With GGA-PBEsol, we obtain for the barium indium aluminum germanide BaInAl2Ge [Imm2, orthorhombic] a frequency of the lowest Γ-point optical mode (negative values denote imaginary frequencies) of 69.32 cm^-1, an electron-phonon coupling constant λ of 0.473 and a mean free path of electrons at 300 K of 6.784 nm.
With GGA-PBEsol, we obtain for the scandium copper gallium oxide ScCu2GaO4 [P-3m1, trigonal] (under an applied pressure of 12 GPa) a frequency of the lowest Γ-point optical mode (negative values denote imaginary frequencies) of 36.13 cm^-1.
With r²SCAN, we obtain for ScBN2 [R3m, rhombohedral] a frequency of the lowest Γ-point optical mode (negative values denote imaginary frequencies) of -125.7 cm^-1, a mean high-frequency relative permittivity of 6.805, an isotropically averaged refractive index n(λ → ∞) of 2.609 and an optical anisotropy Δn (n_e − n_o) of -0.112.
With PET-OMAD-S (machine-learned potential), we obtain for Cd2Mg3S3Se2 [Imm2] a frequency of the lowest Γ-point optical mode (negative values denote imaginary frequencies) of 35.52 cm^-1.